Task: estimate the r2SCAN+rVV10 with HSE06 band edges result for the monoclinic LaNbO$_4$(110)/tetragonal SrMoO$_4$(101) interface, fit 2.
Answer: barrier height for holes going from the film to the substrate 0.738 eV and barrier height for electrons going from the substrate to the film 0.817 eV